According to r2SCAN-D4 on a saddle from the learned potential OrbMol-v2, the gas-phase oxidative addition Rh(acac)(CO) + HCl → RhH(acac)Cl(CO) (acac: acetylacetonate) (remark: not checked against measurements; DFT didn't confirm this saddle) has an electronic energy of the transition state for step 2 of 2 on the singlet pathway relative to the separated reactants of -105.8 kJ mol⁻¹. According to optB88-vdW//rev-vdW-DF2, the surface reaction CH2CH(ads) + O(ads) → CH2C(ads) + OH(ads) on Pt(111) (remark: not checked against measurements) has a ΔE of reaction with adsorbates at infinite separation of -0.16 eV.